Computed values

| Compound | Symmetry | Theory | Electron effective mass [electron masses] |
|---|---|---|---|
| Zn2Mg2Se3Te | Cm | MS0 | 0.45 |
| Li2SiO3 | Cc | TASK | 0.62 |